## one Nb atom on a free-standing pristine WSe2 monolayer with the trigonal prismatic 1H structure
RPBE on r²SCAN+rVV10 geometries results
remark: the same calculation in r2SCAN+rVV10 missed its lab check; a lower state that displaces an atom of the sheet isn't counted
depth of the deepest binding site below the free-atom energy (positive if bound): 1.23 eV

## Al [Fm-3m, #225], Ru_Al + H_i defect complex, 108-site supercell, pair separation 3.34 Å, 3 common host neighbors, H coordinated by 6 Al
PBEsol on rescaled r²SCAN geometries results
remark: not checked against measurements; takes r2SCAN's k-mesh correction, which is too large for this functional
pair binding energy (positive when binding is favorable): -0.020 eV